Simulation summary

At the r²SCAN level, the (001) face of zincospiroffite (Zn₂Te₃O₈) shows a surface energy of 0.4 J/m². According to r²SCAN, a (103)-oriented Ag₈Ta₃Nb₄AsO₂₄ surface in I4/mmm (remark: perhaps lowered by a distortion) has a surface energy of 0.9 J/m². At the r²SCAN level, a (10-10)-oriented kappa-phase Hf₉Mo₄Si surface shows a surface energy of 2.2 J/m². According to r²SCAN, a (102)-oriented Ag₁₃Ga₅ surface in Pm has a surface energy of 0.9 J/m². At the r²SCAN level, a (10-12)-oriented P2-type sodium cobalt oxide surface (treated as non-magnetic) shows a surface energy of 1.5 J/m². According to r²SCAN, a (21-30)-oriented Hf₆ZrTi surface in P-6m2 has a surface energy of 2.0 J/m². According to r²SCAN+rVV10, the (201) surface of Ge5Se7 in C2/m has a surface energy of 0.2 J/m². According to r²SCAN, a (11-20)-oriented BaGe₃O₄ surface in P-62c has a surface energy of 0.4 J/m².